Simulation summary

When In2Si2O5 in No. 225 is calculated with r2SCAN, the volume is 19.9 Å³/atom. We ran r2SCAN on the (112) surface of Y2CdGa3Ge in P21/m and found that its work function is 4.07 eV. When Bi4YTe2 in No. 166 is calculated with r²SCAN+D4, the volume is 34.9 Å³/atom. When Co12WTa3 in No. 229 is calculated with r2SCAN, the bulk modulus is 262 GPa. When RuP in No. 198 is calculated with HSE06, the theoretical band gap is 0.00 eV. We ran r²SCAN+rVV10 on Zn5Sr4Na2Si5 in No. 160 and found that its density is 3.93 g/cm³, its cohesive energy is 3.07 eV/atom and its states at Fermi level is 0.188 per eV per atom. We ran r²SCAN+rVV10 on the (100) surface of Sn2TlMg2As5 in No. 81 and found that its surface energy is 0.80 J/m2. When Ti2Sn2N in R-3m is calculated with r2SCAN, the net magnetic moment is 0.00 μB/atom.